Relaxed structures from a DFT study of SiCl4 adsorbed on Co/Si-terminated CoSi(100) precovered with 6.8 Cl per nm²

They can include metastable forms and reference structures, such as a clean host or a free molecule. Learned potentials proposed many of the starting structures, and made any amorphous part.

A slab (Cl12Co48Si49), relaxed in rev-vdW-DF2 with the first 48 atoms held:
109
Lattice="12.4992 0 0 -3.1248 9.3744 0 0 0 27.5" pbc="T T F"
Co 0 2.219 6
Co 6.25 2.219 6
Co 3.125 5.344 6
Co 9.374 5.344 6
Co 0 8.469 6
Co 6.25 8.469 6
Si 0.983 0 6.055
Si 7.232 0 6.055
Si 4.107 3.125 6.055
Si 10.357 3.125 6.055
Si 0.983 6.25 6.055
Si 7.232 6.25 6.055
Si 4.687 0.58 6.874
Si 10.937 0.58 6.874
Co 2.468 1.562 6.929
Co 8.718 1.562 6.929
Si 1.562 3.704 6.874
Si 7.812 3.704 6.874
Co -0.657 4.687 6.929
Co 5.593 4.687 6.929
Si -1.562 6.829 6.874
Si 4.687 6.829 6.874
Co 2.468 7.812 6.929
Co 8.718 7.812 6.929
Co 4.687 2.468 8.21
Co 10.937 2.468 8.21
Co 1.562 5.593 8.21
Co 7.812 5.593 8.21
Co -1.562 8.718 8.21
Co 4.687 8.718 8.21
Si 0.58 1.562 8.264
Si 6.829 1.562 8.264
Si 3.704 4.687 8.264
Si 9.954 4.687 8.264
Si 0.58 7.812 8.264
Si 6.829 7.812 8.264
Co 5.344 0 9.138
Co 11.594 0 9.138
Si 3.125 0.983 9.084
Si 9.374 0.983 9.084
Co 2.219 3.125 9.138
Co 8.469 3.125 9.138
Si 0 4.107 9.084
Si 6.25 4.107 9.084
Co -0.906 6.25 9.138
Co 5.344 6.25 9.138
Si 3.125 7.232 9.084
Si 9.374 7.232 9.084
Co 0.021 2.213 10.416
Co 6.27 2.214 10.415
Co 3.144 5.354 10.411
Co 9.396 5.353 10.411
Co 0.013 8.474 10.423
Co 6.265 8.475 10.42
Si 4.115 3.112 10.47
Si 10.365 3.111 10.471
Si 0.986 6.255 10.476
Si 7.238 6.254 10.473
Si -2.139 9.357 10.515
Si 4.111 9.358 10.509
Si 4.696 0.552 11.325
Si 10.948 0.55 11.328
Co 8.723 1.55 11.329
Co 2.472 1.55 11.334
Si 1.581 3.671 11.308
Si 7.832 3.671 11.308
Co -0.649 4.642 11.32
Co 5.602 4.644 11.314
Si -1.552 6.814 11.338
Si 4.697 6.814 11.332
Co 2.495 7.782 11.347
Co 8.748 7.781 11.347
Co 1.581 5.573 12.536
Co 7.83 5.571 12.533
Co 4.732 2.481 12.561
Co 10.981 2.476 12.564
Co 4.73 8.737 12.647
Si 3.685 4.689 12.75
Co -1.519 8.737 12.66
Si 0.597 1.522 12.849
Si 6.848 1.524 12.834
Si 9.932 4.681 12.753
Si 0.592 7.757 12.787
Si 6.841 7.756 12.775
Co -0.885 6.15 13.422
Co 5.367 6.151 13.414
Co 2.242 9.274 13.436
Co 8.485 9.267 13.447
Si 9.459 0.916 13.549
Co 2.255 3.012 13.525
Co 8.498 3.004 13.527
Si 0.116 4.004 13.522
Si 6.365 4.009 13.523
Si 3.214 0.92 13.551
Si 3.268 7.156 13.729
Si 9.511 7.152 13.738
Cl 10.48 0.312 15.417
Cl 4.306 0.385 15.412
Cl -0.606 4.855 15.392
Cl 5.654 4.885 15.389
Cl 2.444 3.271 15.644
Cl 8.613 3.161 15.667
Cl 8.973 6.719 15.723
Cl 2.771 6.796 15.74
Cl 0.894 0.505 17.259
Cl -0.244 7.304 17.951
Si -0.972 9.075 18.645
Cl 3.695 0.987 18.978
Cl -1.992 8.762 20.377

A slab (Cl12Co48Si49), relaxed in rev-vdW-DF2 with the first 48 atoms held:
109
Lattice="12.4992 0 0 -3.1248 9.3744 0 0 0 27.5" pbc="T T F"
Co 0 2.219 6
Co 6.25 2.219 6
Co 3.125 5.344 6
Co 9.374 5.344 6
Co 0 8.469 6
Co 6.25 8.469 6
Si 0.983 0 6.055
Si 7.232 0 6.055
Si 4.107 3.125 6.055
Si 10.357 3.125 6.055
Si 0.983 6.25 6.055
Si 7.232 6.25 6.055
Si 4.687 0.58 6.874
Si 10.937 0.58 6.874
Co 2.468 1.562 6.929
Co 8.718 1.562 6.929
Si 1.562 3.704 6.874
Si 7.812 3.704 6.874
Co -0.657 4.687 6.929
Co 5.593 4.687 6.929
Si -1.562 6.829 6.874
Si 4.687 6.829 6.874
Co 2.468 7.812 6.929
Co 8.718 7.812 6.929
Co 4.687 2.468 8.21
Co 10.937 2.468 8.21
Co 1.562 5.593 8.21
Co 7.812 5.593 8.21
Co -1.562 8.718 8.21
Co 4.687 8.718 8.21
Si 0.58 1.562 8.264
Si 6.829 1.562 8.264
Si 3.704 4.687 8.264
Si 9.954 4.687 8.264
Si 0.58 7.812 8.264
Si 6.829 7.812 8.264
Co 5.344 0 9.138
Co 11.594 0 9.138
Si 3.125 0.983 9.084
Si 9.374 0.983 9.084
Co 2.219 3.125 9.138
Co 8.469 3.125 9.138
Si 0 4.107 9.084
Si 6.25 4.107 9.084
Co -0.906 6.25 9.138
Co 5.344 6.25 9.138
Si 3.125 7.232 9.084
Si 9.374 7.232 9.084
Co 0.022 2.219 10.416
Co 6.267 2.22 10.407
Co 3.143 5.355 10.409
Co 9.387 5.364 10.422
Co 0.01 8.464 10.422
Co 6.279 8.465 10.421
Si 4.111 3.121 10.47
Si 10.361 3.129 10.468
Si 0.985 6.249 10.498
Si 7.235 6.246 10.504
Si -2.14 9.34 10.51
Si 4.117 9.362 10.468
Si 4.698 0.546 11.315
Si 10.961 0.551 11.314
Co 2.481 1.508 11.329
Co 8.735 1.521 11.31
Si 1.596 3.69 11.304
Si 7.809 3.677 11.319
Co -0.626 4.652 11.336
Co 5.597 4.651 11.325
Si -1.548 6.807 11.344
Si 4.699 6.803 11.323
Co 2.473 7.811 11.325
Co 8.741 7.786 11.4
Co 4.704 2.452 12.538
Co 10.963 2.483 12.538
Co 1.626 5.625 12.603
Co 7.808 5.57 12.594
Co 4.735 8.738 12.557
Si 0.579 1.55 12.75
Si 6.807 1.56 12.75
Co -1.517 8.718 12.651
Si 3.723 4.641 12.782
Si 9.924 4.686 12.753
Si 6.855 7.776 12.83
Si 0.598 7.772 12.851
Co 2.226 3.043 13.415
Co 8.49 3.026 13.407
Co 5.37 6.149 13.429
Co -0.889 6.158 13.439
Si 9.484 0.892 13.518
Si 0.149 4.014 13.535
Si 3.222 7.177 13.541
Co 2.246 9.263 13.534
Co 8.501 9.32 13.512
Si 3.236 0.904 13.554
Si 6.371 4.013 13.721
Si 9.497 7.133 13.733
Cl 8.77 1.784 15.387
Cl 2.592 1.893 15.412
Cl -0.64 4.803 15.413
Cl 4.295 6.612 15.403
Cl 11.927 0.586 15.545
Cl 8.804 6.559 15.649
Cl 5.553 0.1 15.662
Cl 5.887 3.658 15.736
Cl -0.78 8.114 17.04
Cl 1.823 6.192 17.844
Si 0.5 7.581 18.533
Cl 1.503 9.219 19.201
Cl -0.578 6.771 20.059

A slab (Cl12Co48Si49), relaxed in rev-vdW-DF2 with the first 48 atoms held:
109
Lattice="12.4992 0 0 -3.1248 9.3744 0 0 0 27.5" pbc="T T F"
Co 0 2.219 6
Co 6.25 2.219 6
Co 3.125 5.344 6
Co 9.374 5.344 6
Co 0 8.469 6
Co 6.25 8.469 6
Si 0.983 0 6.055
Si 7.232 0 6.055
Si 4.107 3.125 6.055
Si 10.357 3.125 6.055
Si 0.983 6.25 6.055
Si 7.232 6.25 6.055
Si 4.687 0.58 6.874
Si 10.937 0.58 6.874
Co 2.468 1.562 6.929
Co 8.718 1.562 6.929
Si 1.562 3.704 6.874
Si 7.812 3.704 6.874
Co -0.657 4.687 6.929
Co 5.593 4.687 6.929
Si -1.562 6.829 6.874
Si 4.687 6.829 6.874
Co 2.468 7.812 6.929
Co 8.718 7.812 6.929
Co 4.687 2.468 8.21
Co 10.937 2.468 8.21
Co 1.562 5.593 8.21
Co 7.812 5.593 8.21
Co -1.562 8.718 8.21
Co 4.687 8.718 8.21
Si 0.58 1.562 8.264
Si 6.829 1.562 8.264
Si 3.704 4.687 8.264
Si 9.954 4.687 8.264
Si 0.58 7.812 8.264
Si 6.829 7.812 8.264
Co 5.344 0 9.138
Co 11.594 0 9.138
Si 3.125 0.983 9.084
Si 9.374 0.983 9.084
Co 2.219 3.125 9.138
Co 8.469 3.125 9.138
Si 0 4.107 9.084
Si 6.25 4.107 9.084
Co -0.906 6.25 9.138
Co 5.344 6.25 9.138
Si 3.125 7.232 9.084
Si 9.374 7.232 9.084
Co 0.021 2.214 10.416
Co 6.271 2.214 10.416
Co 3.145 5.354 10.41
Co 9.395 5.354 10.411
Co 0.014 8.475 10.421
Co 6.263 8.475 10.422
Si 4.115 3.111 10.47
Si 10.365 3.112 10.47
Si 0.987 6.254 10.474
Si 7.236 6.254 10.475
Si -2.139 9.357 10.512
Si 4.111 9.357 10.512
Si 4.697 0.551 11.326
Si 10.946 0.552 11.325
Co 2.473 1.55 11.331
Co 8.723 1.549 11.331
Si 1.581 3.671 11.308
Si 7.832 3.671 11.308
Co -0.649 4.644 11.316
Co 5.601 4.644 11.317
Si -1.553 6.814 11.335
Si 4.698 6.815 11.335
Co 2.497 7.781 11.348
Co 8.746 7.781 11.348
Co 1.579 5.571 12.533
Co 7.83 5.572 12.535
Co 4.731 2.479 12.562
Co 10.981 2.481 12.562
Co -1.518 8.738 12.653
Co 4.732 8.738 12.655
Si 0.599 1.524 12.837
Si 6.846 1.522 12.838
Si 3.682 4.682 12.751
Si 9.932 4.682 12.754
Si 0.591 7.757 12.78
Si 6.842 7.758 12.783
Co -0.885 6.152 13.418
Co 5.363 6.154 13.419
Co 2.239 9.272 13.441
Co 8.492 9.272 13.438
Co 2.249 3.005 13.529
Co 8.498 3.004 13.528
Si 0.114 4.008 13.524
Si 6.365 4.005 13.518
Si 3.216 0.918 13.554
Si 9.467 0.918 13.553
Si 3.261 7.154 13.729
Si 9.514 7.155 13.733
Cl 4.279 0.351 15.421
Cl 10.548 0.371 15.416
Cl -0.608 4.874 15.391
Cl 5.634 4.866 15.38
Cl 2.37 3.18 15.668
Cl 8.604 3.173 15.668
Cl 2.717 6.74 15.716
Cl 8.99 6.76 15.731
Cl 5.671 7.755 17.828
Cl 4.109 4.957 18.726
Cl 7.429 5.093 18.751
Si 5.722 6.148 19.083
Cl 5.678 6.799 21.01

A slab (Cl12Co48Si49), relaxed in rev-vdW-DF2 with the first 48 atoms held:
109
Lattice="12.4992 0 0 -3.1248 9.3744 0 0 0 27.5" pbc="T T F"
Co 0 2.219 6
Co 6.25 2.219 6
Co 3.125 5.344 6
Co 9.374 5.344 6
Co 0 8.469 6
Co 6.25 8.469 6
Si 0.983 0 6.055
Si 7.232 0 6.055
Si 4.107 3.125 6.055
Si 10.357 3.125 6.055
Si 0.983 6.25 6.055
Si 7.232 6.25 6.055
Si 4.687 0.58 6.874
Si 10.937 0.58 6.874
Co 2.468 1.562 6.929
Co 8.718 1.562 6.929
Si 1.562 3.704 6.874
Si 7.812 3.704 6.874
Co -0.657 4.687 6.929
Co 5.593 4.687 6.929
Si -1.562 6.829 6.874
Si 4.687 6.829 6.874
Co 2.468 7.812 6.929
Co 8.718 7.812 6.929
Co 4.687 2.468 8.21
Co 10.937 2.468 8.21
Co 1.562 5.593 8.21
Co 7.812 5.593 8.21
Co -1.562 8.718 8.21
Co 4.687 8.718 8.21
Si 0.58 1.562 8.264
Si 6.829 1.562 8.264
Si 3.704 4.687 8.264
Si 9.954 4.687 8.264
Si 0.58 7.812 8.264
Si 6.829 7.812 8.264
Co 5.344 0 9.138
Co 11.594 0 9.138
Si 3.125 0.983 9.084
Si 9.374 0.983 9.084
Co 2.219 3.125 9.138
Co 8.469 3.125 9.138
Si 0 4.107 9.084
Si 6.25 4.107 9.084
Co -0.906 6.25 9.138
Co 5.344 6.25 9.138
Si 3.125 7.232 9.084
Si 9.374 7.232 9.084
Co 0.023 2.225 10.407
Co 6.27 2.235 10.411
Co 3.14 5.347 10.421
Co 9.371 5.345 10.439
Co 0.014 8.462 10.412
Co 6.268 8.451 10.421
Si 4.111 3.133 10.468
Si 10.362 3.131 10.47
Si 0.988 6.238 10.502
Si 7.23 6.221 10.542
Si -2.138 9.36 10.477
Si 4.114 9.365 10.457
Si 4.697 0.546 11.303
Si 10.957 0.547 11.297
Co 2.474 1.523 11.318
Co 8.729 1.515 11.299
Si 1.581 3.693 11.32
Si 7.832 3.687 11.332
Co -0.624 4.657 11.349
Si -1.55 6.81 11.314
Si 4.683 6.81 11.318
Co 2.475 7.808 11.318
Co 5.616 4.664 11.37
Co 8.732 7.775 11.386
Co 4.687 2.443 12.526
Co 10.955 2.452 12.523
Co 1.6 5.626 12.636
Co 4.708 8.747 12.557
Co -1.495 8.758 12.584
Si 6.796 1.536 12.735
Si 0.557 1.566 12.746
Si 3.7 4.635 12.789
Si 9.98 4.623 12.768
Co 7.777 5.53 12.766
Si 0.602 7.792 12.808
Si 6.806 7.816 12.758
Co 2.225 3.04 13.413
Co 8.475 2.997 13.4
Co -0.919 6.201 13.415
Co 5.313 6.176 13.44
Si 3.23 0.911 13.542
Si 9.493 0.896 13.518
Si 3.178 7.186 13.543
Co 2.227 9.267 13.534
Co 8.486 9.292 13.5
Si 0.127 4.039 13.64
Si 9.521 7.221 13.551
Si 6.281 3.891 13.655
Cl 8.317 6.14 15.059
Cl 8.765 1.748 15.395
Cl 2.505 1.815 15.409
Cl 4.281 6.651 15.412
Cl 11.838 0.122 15.64
Cl -0.575 3.803 15.621
Cl 5.478 0.077 15.677
Cl 5.867 3.687 15.708
Cl -0.66 7.357 15.93
Cl 1.722 5.777 17.687
Si -0.024 6.799 17.822
Cl -1.468 5.651 18.672
Cl 0.232 8.512 18.879
